Q: What does PBEsol give for tetragonal IrCo$_3$Al$_4$ (space group P4/mmm)?
A: The energy of formation is -0.69 eV/atom.